Simulation summary

crystal, symmetry, case, theory, remark, result
Pt(CH2CHCH2)2 adsorbed on Si-terminated PtSi(011) (axes b < a < c) precovered with 3.8 CH3 per nm², -, surface cell area 1.58 nm², rev-vdW-DF2, "the layer rearranges into a higher form than its reference, and a lower one may exist", "shortest Pt-Si distance (adsorbate Pt, surface Si) 2.38 Å; shortest Pt(adsorbate)–Pt(surface) bond length 2.97 Å; shortest C-Si distance (adsorbate C, surface Si) 1.91 Å; largest Pt-C bond length inside the adsorbate 2.33 Å; longest intra-adsorbate C-C bond length 1.51 Å"
gas-phase CH₄ activation by Rh(CH₂CHCH₂)(CO)₂ through oxidative addition to yield RhH(CH₂CHCH₂)(CH₃)(CO)₂, -, -, ωB97M-V//ωB97X-D3(BJ), this method missed its lab check on activation energies, enthalpy of the singlet transition state relative to the separated reactants at 298 K 156.0 kJ/mol
the aqueous reaction SiH3(CH3) + HF → SiH2F(CH3) + H2, -, "undissociated molecules at 1 mol/L in pure water, no explicit solvent", ωB97M-V/C-PCM//B3LYP-D4, checked against only a few measurements, reaction free energy at 25 °C -106.3 kJ/mol
amorphous In-Ga-O with In:Ga = 2:1, -, "O atom (bonded to 2 In and 1 Ga; 3.77 Å from the defect) at an O vacancy holding two H (charge +2; as one H on metal and a hydroxyl; the missing O was bonded to 2 In and 2 Ga; nearest metals Ga at 1.8 Å, Ga at 1.9 Å, In at 2.7 Å, In at 3.2 Å and Ga at 3.5 Å)", DFT (r2SCAN), such values missed their lab check; a learned potential made the glass; includes a lasting rearrangement of the glass, ¹⁷O quadrupole coupling constant (C_Q) 4.36 MHz; electric field gradient asymmetry parameter 0.33
bare RuAl(110) surface, -, "ordered monolayer of the phosphonic acid C2H7O3P (R-PO(OH)2 → RPO3H* + ½ H2, R = ethyl)", r²SCAN+rVV10 on rev-vdW-DF2 geometries, "not checked against measurements; r2SCAN+rVV10's magnetism here may be an artefact; a small difference, which magnifies errors", grafting energy per additional molecule between grafting densities of 3.19 and 3.99 nm⁻² (negative = favourable) -2.3 eV
"polar orthorhombic (Pca21) ZrO2 with Sr on 3.12% of the cation sites, compensating vacancies on 1.56% of the O sites and uncompensated vacancies on 3.12% of the O sites", -, "stress-free, one quasi-random Zr31SrO61 cell", DFT (r2SCAN), not checked against measurements, a-axis length 5.293 Å; b-axis lattice parameter 5.076 Å; unit-cell parameter c 5.108 Å
Sn at the Σ3 (112)[1-10] symmetric tilt grain boundary in fcc Rh, -, 1.41 solute atoms per nm², DFT (PBEsol), the same calculation in r2SCAN missed its lab check, "lowest segregation energy E_seg,min with respect to the most stable solute site in bulk Rh (negative if bound) -0.38 eV"
titanium disilicide (TiSi₂), Cmcm, "carbon trapped by the silicon vacancy, energetically most favorable Si site, C adjacent to 2 Si and 2 Ti, including the cost of creating the vacancy, CH₄ as C source with H₂ as by-product, elemental Si reference", DFT (r2SCAN), not checked against measurements, solution energy E_sol excluding zero-point energy 3.33 eV; solution energy E_sol including zero-point energy 2.73 eV
amorphous In-Ga-Zn-O (In:Ga:Zn = 1:4:1), -, "O atom (bonded to 3 Ga; 2.58 Å from the defect) at interstitial H (charge -1; as H on metal; nearest metals Ga at 1.8 Å, In at 1.9 Å, Ga at 2.8 Å, Ga at 3.0 Å and Zn at 3.2 Å)", DFT (r2SCAN), "not checked against measurements; a learned potential made the glass; usually not the lowest form at this charge; without the cell's charged background, about 0.2 eV higher per unit of positive charge; with the core hole its sign may differ", "O 1s binding energy shift in the initial-state approximation, relative to the O mean in the pristine film 0.76 eV; ΔEB(O 1s, initial state) with respect to the same site in the defect-free cell -0.45 eV"
vanadium(III) nitride (VN), P6̄m2, "vacancy-mediated migration of cadmium, occupying the N lattice site, associated with a missing N atom", DFT (r2SCAN), a structure wasn't relaxed in its final electronic state, Bader charge of Cd in the lowest-energy configuration 0.11 e; μ(Cd) in the lowest-energy state 0.03 μ_B; defect relaxation volume in the ground state 15.2 Å^3; shortest Cd-N distance in the lowest-energy state 2.25 Å; shortest Cd-V distance in the lowest-energy state 2.36 Å
zincblende gallium monoarsenide, F4̄3m, "iron interstitial, net spin moment: 4 μB for charge +2, 3 μB for charge +1, metastable defect configuration for charge +2", DFT (r2SCAN), one charge would lose its carrier to a band, ΔQ (+2/+1) 2.80 amu^½ Å; maximum ionic displacement between the +2 and +1 charge states 0.23 Å
the reaction AlH(CH3)2* → Al(CH3)2* + H* on Al-terminated Al3Ta(110) precovered with 3.6 N(CH3)2 per nm², -, 1.4 nm² cell, RPBE//rev-vdW-DF2, -, "transition-state energy relative to the gas-phase reactant 0.77 eV; ETS(covered) − ETS(clean), both relative to the gas phase 1.33 eV"
reaction Ru(dmbd)(CO)3* → Ru(CH3C(CH)C(CH2)CH3)(CO)3* + H* on Ru(10-15) precovered with 11.8 H per nm², -, "1.69 nm² cell, dmbd: 2,3-dimethylbutadiene", r²SCAN+rVV10//rev-vdW-DF2, the same calculation in rev-vdW-DF2 missed its lab check on clean surfaces' barriers; an adsorbed state may be short-lived; it may split as it lands, transition-state energy relative to the adsorbed reactant 0.88 eV
HfSiO4, I41/amd, "Pt on Si's site, in the growth that favours it most, with chemical potentials relative to the elements of 0 eV for Pt and -7.1 eV for Si", r²SCAN with HSE06 band edges, not checked against measurements, formation energy E_f of the defect with charge +2 for a Fermi level at the top of the valence band 1.57 eV; formation energy E_f of the defect with charge +1 for a Fermi level at the top of the valence band 2.25 eV; formation energy E_f of the defect with charge 0 for a Fermi level at the top of the valence band 4.03 eV; formation energy E_f of the defect with charge -1 for a Fermi level at the top of the valence band 7.35 eV; formation energy E_f of the defect with charge -2 for a Fermi level at the top of the valence band 11.55 eV; formation energy E_f of the defect with charge -3 for a Fermi level at the top of the valence band 16.60 eV
carborundum (SiC), P6₃mc, "Si replacing C at the Si-core 90-degree Shockley partial dislocation in the basal plane, 4H polytype, Burgers vector 1/3⟨1-100⟩, line along ⟨11-20⟩, glide plane (0001), core structure: glide set, with the double-period reconstruction, one defect per 12.3 Å of line", DFT (r2SCAN), this method missed its lab check in Si, "Eb to the dislocation (Eb > 0 attractive), EF − E_VBM = 0.48 eV 2.36 eV; Eb to the dislocation (Eb > 0 attractive), EF − E_VBM = 2.4 eV 2.36 eV"
cubic calcium difluoride, -, carbon incorporated on the fluorine sublattice, DD-RSH-CAM, -, highest stable charge state 5 e; lowest value of q among the stable charge states -3 e
complex formed between WCl₅ and GeH₃ prior to the gas-phase abstraction yielding WCl₄ and GeH₃Cl, -, triplet state, r²SCAN-D4//ωB97X-D3(BJ), not checked against measurements; strong spin-orbit coupling is left out, enthalpy relative to the separated reactants at 298 K -19.9 kJ/mol
N_Ge–H complex near the Ge(001)/GeO₂ interface, -, "depth in Ge = 4.0 Å, relative to interface 1", TASK, one site in one model; a metastable level in HSE06; the same calculation in HSE06 missed its lab check, "trap energy ET − EV for the 0/-1 transition, referenced to the Ge valence band 0.56 eV; trap energy ET − EV for the -1/-2 transition, referenced to the Ge valence band 0.19 eV"
monoclinic hafnium(IV) oxide, -, "lanthanum incorporated on the hafnium sublattice neighboring lanthanum incorporated on the hafnium sublattice, charge -1, spin 1/2, about C1 symmetry, nucleus: O with 3 Hf at 2.06 to 2.13 Å, 2.51 Å from the atom with the most spin", hybrid DFT (HSE06), this charge is never the stable one, smallest-magnitude principal value of the ¹⁷O hyperfine tensor -4.49 MHz; intermediate-magnitude principal value of the ¹⁷O hyperfine tensor -4.56 MHz; ¹⁷O A-tensor eigenvalue of largest magnitude -45.2 MHz; core correction A1c to the ¹⁷O Fermi-contact hyperfine coupling 11.2 MHz
monoclinic gallium sesquioxide, -, "missing oxygen atom neighboring nitrogen incorporated on the oxygen sublattice, at O sites with 4 Ga neighbors (average 2.01 Å) and 4 Ga neighbors (average 2.01 Å), spin moment 1 μB in the +2 charge state and 0 μB in the +1 charge state, with the +2 charge state in a metastable structure", hybrid DFT (HSE06), "such barriers missed their lab check, and real ones can be far lower", classical barrier for electron capture at charge state +2 (configuration-coordinate diagram) 0.52 eV; Marcus barrier height for electron trapping at the defect with charge +2 0.52 eV
alpha-cristobalite SiO₂ (101) surface carrying 4.9 × 10¹⁴ single silanols/cm², -, "band of the Ga-O stretch of O bonded to Ga and Hf (the higher in wavenumber of 2 such; one mode per cell) at the reacting site after the step Hf-O-H* + GaMe3 → Hf-O-GaMe2* + CH4 (earlier: HfCl4 binds at O-H and loses Cl as HCl, then H2O replaces the grafted group's Cl with OH, releasing HCl (three times)), cell area 1.6 nm²", r²SCAN+rVV10, the product may have lower forms, bond length averaged over the stretching bonds 1.917 Å; Cartesian spring constant between the bonded atoms along the internuclear axis 8.7 eV/Å²; relative contribution of the named vibration to the band 47 %
polar o-Hf₀.₅Zr₀.₅O₂ co-doped with cation-site Y (12.5%) and anion-site F (6.25%), -, "zero stress, single Hf₁₄Zr₁₄Y₄O₆₀F₄ SQS, homogeneous polarization switching via Pbcm, O ions crossing the cation planes", DFT-LDA, the same calculation in r2SCAN+rVV10 missed its lab check; real films switch at far lower fields, "Ec,int from the path's maximum slope, forward direction 17.2 MV/cm; Ec,int from the path's maximum slope, backward direction 17.0 MV/cm"
sapphire (aluminum(III) oxide), -, "zinc incorporated on the aluminum sublattice neighboring carbon incorporated on the oxygen sublattice, minimum-energy configuration at every charge state", hybrid DFT (HSE06), the supercell may bias an open shell's anisotropy; not checked against measurements, "lowest eigenvalue of the elastic dipole tensor in charge state +2, with the Fermi level at the VBM (positive for lattice expansion) 6.0 eV; elastic dipole P_mid (intermediate eigenvalue, positive for outward expansion of the crystal), charge +2, EF = VBM 21.2 eV; P1 in the +2 charge state for EF = Ev (elastic dipole principal values ordered P1 ≥ P2 ≥ P3, positive for dilatation of the crystal) 25.6 eV"
2H-aluminium nitride, -, "calcium incorporated on the aluminum sublattice neighboring calcium incorporated on the aluminum sublattice, charge +1, spin 3/2, about C1 symmetry, nucleus: Al with 4 N at 1.85 to 1.90 Å, 3.54 Å from the atom with the most spin", hybrid DFT (HSE06), the ground state is unsure, net unpaired spin inside the atomic Voronoi polyhedron -0.006 electrons; Ns↑ − Ns↓ in the atom's PAW sphere -0.003 electrons; local p-channel spin population (PAW-sphere projection) -0.006 electrons; d-orbital spin population in the atom's PAW sphere 0.003 electrons
CoSi2, Fm-3m, Fe on Co's site, optB86b-vdW on r²SCAN geometries, not checked against measurements, "defect formation energy of dissolved Fe, chemical potentials fixed by bulk Fe and bulk Co 0.61 eV"
HfF₄(1̄11) surface, -, "reaction Hf* + 4 F* → Hf vacancy + HfF4(g) at a top Hf atom (originally bonded to 6 F), 1.78 nm² surface cell", HSE06-D3(BJ)//r²SCAN+rVV10, not checked against measurements, ΔE_des of the etch product 2.79 eV
Pca2₁ HfO₂ with Sc on 6.25% and P on 6.25% of the cation sites, -, "stress-free, one Hf₂₈Sc₂P₂O₆₄ SQS, homogeneous ferroelectric reversal along the tetragonal-mediated path", r²SCAN+rVV10, the tetragonal structure is distorted, saddle-point volume per cation site 33.24 Å^3; calculated band gap Eg (at the transition state) 4.5 eV
wurtzite GaN, P63mc, "Ag on Ga's site, charge -1, spin 1/2, about C3v symmetry, nucleus: N with 4 Ga at 1.94 to 1.96 Å, 3.04 Å from the atom with the most spin, mean of 3 alike", hybrid DFT (HSE06), -, ¹⁴N HFC principal value Aii (lowest in magnitude) 1.86 MHz; nitrogen-14 hyperfine interaction tensor eigenvalue with the middle absolute value 1.88 MHz; principal ¹⁴N hyperfine coupling constant of largest magnitude 5.24 MHz; core-polarization correction to the ¹⁴N Fermi-contact hyperfine coupling -1.04 MHz
"Nd:HfO₂ in the antipolar Pbca phase, 6.25 cation% Nd, with compensating V_O on 1.56% of O sites", -, "in-plane lattice fixed to the polar phase's (001) plane at -2% biaxial strain, most stable orientation of this phase, one Hf₃₀Nd₂O₆₃ special quasirandom structure", HSE06 on r²SCAN+rVV10 geometries, not checked against measurements, energy above the polar Pca2_1 film -47.2 meV per formula unit
GaAlSb₂, P4̄m2, "ruthenium incorporated on the aluminum sublattice, alloy with an ordered atomic arrangement", hybrid DFT (HSE06), -, "shortest Ru–Sb bond length, q = 0 2.55 Å; distance of the Ru atom from the lattice site, charge 0 0.08 Å; shortest Ru–Sb bond length, q = -1 2.56 Å; distance of the Ru atom from the lattice site, charge -1 0.03 Å; shortest Ru–Sb bond length, q = -2 2.58 Å; distance of the Ru atom from the lattice site, charge -2 0.01 Å"
hafnium zirconate (HfZrO₄), P1̄, "platinum incorporated on the hafnium sublattice, alloy with an ordered atomic arrangement", G₀W₀@r²SCAN + r²SCAN relaxation energies, "spin-orbit coupling matters here, and is left out; less sure for a partly filled d or f shell; the carriers may be the host's own; a charge may not be stable; the host's gap may be too narrow; not converged with the cell's size; not checked against measurements", transition level ε(+2/+1) measured from the VBM 0.24 eV
monoclinic zirconium(IV) oxide, -, "scandium incorporated on the zirconium sublattice, charge +1, spin 1, about C1 symmetry, nucleus: O with 3 Zr at 2.06 to 2.14 Å, 2.73 Å from the atom with the most spin", hybrid DFT (HSE06), "a lower, rearranged state exists", ¹⁷O isotropic hyperfine coupling constant -2.22 MHz; ¹⁷O dipolar hyperfine coupling T (A∥ = a_iso + 2T) -3.29 MHz; e²qQ/h for ¹⁷O 0.73 MHz; asymmetry parameter η 0.78; net unpaired spin inside the atomic Voronoi polyhedron 0.035 electrons; Ns↑ − Ns↓ in the atom's PAW sphere 0.001 electrons